Task: estimate the LDA on r2SCAN+rVV10 geometries result for a vacuum-separated ZrO₂ (011) slab containing 8 cation planes and constructed from the antipolar orthorhombic structure (space group Pbca) (H₂O adsorbed on both surfaces at 6 per 74 Å² each, indexed to lattice parameters 10.1, 5.3 and 5.1 Å) (remark: not checked against measurements; sensitive to the arrangement of H).
Answer: magnitude of the vacuum potential step across the slab 0.01 eV

Q: What does HSE06 on r2SCAN+rVV10 geometries give for a slab model of the orthorhombic Pca21 HfO₂ (010) surface (free-standing, 6 cation layers) (c-axis polarization, 1 H₂O added to each side of the slab, in-plane cell area 26 Å²) (remark: not checked against measurements; sensitive to the arrangement of H)?
A: The magnitude of the vacuum potential step across the slab is 0.01 eV and the ionization potential change ΔI compared with the bare slab (bulk valence band top to vacuum level, both faces averaged) is -0.84 eV.